Computed values

Calculations on Pb4Ge2TeSe5 (C2/m) with GGA-PBEsol (remark: doubtful: the cell and its end members may not have kept one structure) yield a Pb2GeTe3–Pb2GeSe3 mixing energy (Immm endmembers as reference) of 3.254 meV/atom.